Computed values

Compound	System	Functional	Remark	Result
H_i in the interfacial region of Si2N2O on Si(001)	1.3 Å from interface 2 into the Si, q = +1: bonded to 2 Si, q = -1: bonded to 1 Si	r²SCAN	one site in one model; the same calculation in HSE06 missed its lab check	(+1/-1) charge transition level above the Si VBM 0.44 eV
O_i in the interfacial region of Si4O5N2 on Si(001)	on the a-Si4O5N2 side, 0.1 Å from interface 1, bonds to Si: 2 at charge 0, 2 at charge -2	r²SCAN	one site in one model; a metastable level in HSE06; its rebonding leaves an atom further out short of a bond; the same calculation in HSE06 missed its lab check	(-1/-2) charge transition level above the Si VBM 0.49 eV
N substituting for Si near the interface between SiO2 and Si(001)	1.5 Å from interface 2 into the Si, bonds to 2 O and 2 Si	TASK	one site in one model; one charge is only metastable; includes a wider rearrangement of the stack; its rebonding leaves an atom further out short of a bond; the same calculation in HSE06 missed its lab check	(+1/0) charge transition level above the Si VBM -0.30 eV
O vacancy near the interface of HfO2/SiO2 on Si(001) (model 2)	depth 3.1 Å into a-HfO2 from the second SiO2–HfO2 interface (interface 3), bonded to 3 Hf	r²SCAN	one site in one model; a nearby site is lower; a lower state of another sort isn't counted; includes a wider rearrangement of the stack; not converged with the cell's size; a lower structure may be missing; the same calculation in HSE06 missed its lab check	(+2/+1) charge transition level above the Si VBM 0.58 eV
substitutional B on the Si site with added H near the Si3N4/Si(001) interface	0.7 Å on the silicon side of interface no. 1	TASK	one site in one model; one charge is only metastable; includes a wider rearrangement of the stack; the same calculation in HSE06 missed its lab check	(+2/+1) charge transition level above the Si VBM -0.17 eV; (+2/0) charge transition level above the Si VBM -0.57 eV; (+1/0) charge transition level above the Si VBM -0.97 eV; (0/-1) charge transition level above the Si VBM 1.43 eV; (0/-2) charge transition level above the Si VBM 1.21 eV
H_i in the interfacial region of HfO2 on Si(001)	0.5 Å into the Si from interface 2, the lower (001) face of Si against HfO2, bonded to 1 O at charge +1, bonded to 2 Hf at charge -1	TASK	one site in one model; one charge is only metastable; its depth differs with its charge; the same calculation in HSE06 missed its lab check	(+1/0) charge transition level above the Si VBM 1.92 eV; (0/-1) charge transition level above the Si VBM -0.41 eV
Si vacancy near the interface of a Hf0.5Zr0.5O2/SiO2 stack on Si(001)	1.7 Å inside the Si from Si/SiO2 interface 1 (top (001) face of Si), site with 4 bonds to Si	HSE	one site in one model; one charge is only metastable; a nearby site is lower; a lower state of another sort isn't counted; the defect moves or rebonds away from this site; includes a wider rearrangement of the stack; this method missed its lab check	(+1/0) charge transition level above the Si VBM -0.15 eV; distance of the (+1/0) trap level below EC of Si 1.27 eV; Fermi level above the amorphous SiO2 VBM at which charge states +1 and 0 have equal formation energy 3.82 eV; thermodynamic transition level (+1/0), energy below the conduction band minimum of amorphous SiO2 3.65 eV; Fermi level above the amorphous Hf0.5Zr0.5O2 VBM at which charge states +1 and 0 have equal formation energy 2.96 eV; thermodynamic transition level (+1/0), energy below the conduction band minimum of amorphous Hf0.5Zr0.5O2 2.35 eV
H_i in the interfacial region of Al2O3 on Si(001)	lower Si(001)/a-Al2O3 interface 2, 0.8 Å into the Al2O3, coordinated to 1 O at q = +1, to 1 Si at q = -1	HSE	one site in one model; one charge is only metastable; the defect moves or rebonds away from this site; its depth differs with its charge; this method missed its lab check	(0/-1) charge transition level above the Si VBM -0.83 eV; distance of the (0/-1) trap level below EC of Si 1.96 eV; Fermi level above the amorphous Al2O3 VBM at which charge states 0 and -1 have equal formation energy 2.53 eV; thermodynamic transition level (0/-1), energy below the conduction band minimum of amorphous Al2O3 2.91 eV
H interstitial near the interfaces of ZrO2 on SiO2 on Si(001)	0.4 Å on the ZrO2 side of interface 2, the first interface of SiO2 with ZrO2, bonds to 1 O (q = +1), to 2 Zr (q = -1)	HSE	one site in one model; one charge is only metastable; the H stays a proton, with its electrons on the stack's own atoms; its depth differs with its charge; this method missed its lab check	(0/-1) charge transition level above the Si VBM -0.38 eV; distance of the (0/-1) trap level below EC of Si 1.50 eV; Fermi level above the amorphous SiO2 VBM at which charge states 0 and -1 have equal formation energy 3.09 eV; thermodynamic transition level (0/-1), energy below the conduction band minimum of amorphous SiO2 4.38 eV; Fermi level above the amorphous ZrO2 VBM at which charge states 0 and -1 have equal formation energy 2.72 eV; thermodynamic transition level (0/-1), energy below the conduction band minimum of amorphous ZrO2 2.34 eV